First-principles data

Crystal; Space group; Method; Static k value; experiment
Ca3MoO6; P21/c; HSE06; 34.3; -
pyrochlore lanthanum zirconium oxide; -; HSE06; 30.4; static permittivity = 25 (ceramic)
BaW2O6; C2/m; HSE06; 13.3; -
CaBi2Te4; R-3m; r2SCAN+rVV10; 37.0; -